{"formula": "cubic Ga₂Ni₆Sm₃", "sg": "Im3̄m, cubic", "xc": "r²SCAN", "λ at the reflectance dip [nm]": 390, "reflectance at the dip minimum [%]": 47}
{"formula": "orthorhombic CuMgY₂", "sg": "Cmcm, orthorhombic", "xc": "r²SCAN", "λ at the reflectance dip [nm]": 500, "reflectance at the dip minimum [%]": 50}
{"formula": "cubic NpSi₃", "sg": "Pm3̄m, cubic", "xc": "r²SCAN", "total magnetic moment per atom [μB/atom]": 0.00}
{"formula": "rhombohedral I₈LiSc₃", "sg": "R3̄m, rhombohedral", "xc": "r2SCAN+rVV10", "volume [Å³/atom]": 34.1}